Task: estimate the r2SCAN+rVV10 result for CuSe6Cl2 [#2].
Answer: total magnetic moment per atom 0.00 μ_B/atom